DFT results

DFT (r2SCAN) gives TcNiSi2 [C2, monoclinic] a volume of 12.1 Å³/atom.
r2SCAN+rVV10 gives Rb2(NH2)Cl [Cmcm] a volume of 19.3 Å³/atom.
DFT (r2SCAN) predicts that Ta3Fe3Co3ZnAl2 [Imm2, orthorhombic] has a volume of 13.0 Å³/atom.
DFT (r2SCAN) gives Ti2VCN2 [Immm, orthorhombic] a volume of 9.5 Å³/atom.